- unsupported (011) thin film of polar orthorhombic HfO2 (space group Pmn21) with a thickness of 5 metal-atom layers, indexed on a 3.4 × 5.1 × 3.8 Å cell, 1×2 cell, with 1 × (O²⁻ added on the positive face and O²⁻ taken off on the negative face) per 87 Å² cell: r2SCAN+rVV10 (remark: not checked against measurements; includes the effect of the field from its faces' net charge; it may have no barrier to the lower form; only metastable) surface excess energy per unit area relative to the parent crystal, averaged over both sides 1.572 J/m^2, excess energy over the monoclinic bulk crystal (space group P21/c) 536.2 meV per cation, energy relative to the most stable structure found for this film 39 meV per cation
- free-standing (111) slab of polar orthorhombic (Pca21) ZrO2 with 8 cation layers, polar c axis, optimized in-plane lattice constants, as-cut surface areas used, unpassivated: one-shot HSE06 on r2SCAN+rVV10 orbitals and geometries (remark: not checked against measurements; includes the effect of the field from its faces' net charge) surface excess energy per unit area relative to the parent crystal, averaged over both sides 1.302 J/m^2, excess energy over the monoclinic bulk crystal (space group P21/c) 294.9 meV per cation
- free-standing (101) slab of polar orthorhombic (Pca21) Hf0.5Zr0.5O2 with 8 cation layers, polar axis c, Hf and Zr in alternate planes, at +3% biaxial strain, with 1 × (OH⁻ added on the positive face and H⁺ added on the negative face) per 39 Å² cell: one-shot HSE06 on r2SCAN+rVV10 orbitals and geometries (remark: not checked against measurements; includes the effect of the field from its faces' net charge) excess energy per surface area (mean of both faces, relative to the equally strained crystal and free H2O at 0 K) 1.142 J/m², energy relative to the bulk monoclinic (P21/c) phase without strain and free H2O at 0 K 475.1 meV per cation, H2O uptake energy of the bare film, normalised to the number of charge pairs placed on its faces (negative if favourable) -2.188 eV